- C2ScV (space group P63/mmc): DFT-r2SCAN field gradient Vzz (Sc) -0.34 ×10²¹ V/m², field gradient's asymmetry (Sc) 0.00, quadrupole coupling size (Sc) 1.81 MHz, highest NQR line (Sc) 0.388 MHz, field gradient Vzz (V) -4.89 ×10²¹ V/m², field gradient's asymmetry (V) 0.00